| Formula | Space group | Functional | Longitudinal sound speed in the polycrystalline material [km s⁻¹] | Polycrystalline transverse sound velocity [km s⁻¹] | Debye temperature ΘD from the average sound velocity [K] |
|---|---|---|---|---|---|
| Ca3Ba3Se5S | Cm, no. 8 | DFT-PBEsol | 4.273 | 2.452 | 262.7 |
| Mo3As2P | P-62c, no. 190 | DFT-HSE06 | 6.895 | 3.994 | 532.7 |
| K3SH | Pm-3m | PET-OMat-S (machine-learned potential) | 4.137 | 2.544 | 280.2 |
| SnAlMo10 | C2/m, no. 12 | DFT-PBEsol | 5.983 | 2.873 | 385.0 |
| Sr3PBr3 | Pm-3m, no. 221 | PET-MAD-S 1.6 (machine-learned potential) | 3.999 | 2.335 | 237.9 |
| Fe4BiAs | Imma | DFT-PBEsol | 3.664 | 1.877 | 253.9 |
| SnNb5 | Cmmm, no. 65 | DFT-PBEsol | 5.248 | 2.451 | 313.4 |
| In4TeS3 | Pm, no. 6 | DFT-r2SCAN | 2.982 | 1.818 | 198.5 |
| Ba3SrMg4 | Im-3m | DFT-HSE06 | 3.308 | 2.020 | 192.6 |
| TiSc2N2 | Immm, no. 71 | DFT-PBEsol | 8.424 | 4.940 | 699.6 |
| Mg2Sr3BaSbAs3 | Cm, no. 8 | DFT-PBEsol | 4.025 | 2.312 | 245.1 |
| AgAuRhY | Pmmm, no. 47 | DFT-PBEsol | 4.247 | 2.170 | 278.3 |
| RhCo2Y2Ge | C2/m, no. 12 | DFT-PBEsol | 5.096 | 2.535 | 337.1 |
| InAl4Sb5 | Cm | DFT-HSE06 | 4.563 | 2.601 | 275.8 |
| B2 ScIr | Pm-3m | DFT-r2SCAN | 4.674 | 2.216 | 290.6 |
| Al2Cu2Te2SeS | P1, no. 1 | DFT-PBEsol | 4.638 | 2.410 | 282.6 |
| Sn3Pd6SrBa2 | C2/m, no. 12 | DFT-PBEsol | 3.509 | 1.821 | 208.8 |
| Ga4As2PSb | I-4, no. 82 | PET-OMat-S (machine-learned potential) | 4.698 | 2.785 | 316.3 |
| Sn2InPd9 | P-3m1, no. 164 | DFT-HSE06 | 4.577 | 2.253 | 299.0 |
| OsNbSb | F-43m, no. 216 | PET-OMat-S (machine-learned potential) | 4.866 | 2.450 | 300.4 |
| CuNi4Ti | F-43m, no. 216 | SevenNet-0 (machine-learned potential) | 5.690 | 2.688 | 394.1 |
| Mo4TaHf | Cmmm, no. 65 | DFT-PBEsol | 5.448 | 2.921 | 382.4 |
| Sc3ZnO | Pm-3m | SevenNet-l3i5 (machine-learned potential) | 5.638 | 2.944 | 382.5 |
| NbV2Mo | F-43m | PET-OMAD-S (machine-learned potential) | 5.168 | 1.916 | 264.5 |